First-principles data

1. Sr<sub>2</sub>PbO<sub>2</sub>S<sub>2</sub> [C2/m]: PBEsol bulk modulus 59 GPa
2. Li9Zn2 [C2/m]: MACE-MPA-0 (machine-learned potential) bulk modulus 23 GPa
3. HfScCu<sub>2</sub>Si<sub>2</sub> [P2<sub>1</sub>/m]: PET-OMAD-S (machine-learned potential) bulk modulus 128 GPa
4. Ru2NiSn3 [Cmmm]: PBEsol bulk modulus 151 GPa
5. Ru<sub>4</sub>CuGa<sub>5</sub> [P4/mmm]: PET-MAD-S 1.6 (machine-learned potential) bulk modulus 167 GPa
6. GeSi5C6 [P-4m2], on the lattice of SnSi5C6: PET-MAD-S 1.6 (machine-learned potential) bulk modulus 165 GPa
7. Nb<sub>6</sub>WSi [Pm-3], at the lattice parameters of V<sub>6</sub>WSi: HSE06 bulk modulus 476 GPa
8. Sr<sub>2</sub>TeI<sub>2</sub> [R-3m]: MACE-MPA-0+D3(BJ) (machine-learned potential) bulk modulus 21 GPa